Simulation summary

| crystal | space group | system | method | remark | ω_max(Γ) [cm^-1] |
|---|---|---|---|---|---|
| L10 PtPd | - | ε_biax = +1.5% in the (001) plane | PET-OMat-S (machine-learned potential) | without LO-TO splitting | 200 |
| Ga2AlPAs2 | P3m1 | +1.5% biaxial strain in the (11-20) plane | DFT (r2SCAN) | without LO-TO splitting | 408 |